When a neutral vacant P site (Va_P) in high-temperature tetragonal niobium oxyphosphate (28-atom cell) is calculated with DFT-PBE, the average nearest-neighbor outward relaxation at the defect site is -0.143 Å and the displacement d_max of the most displaced host atom is 0.321 Å.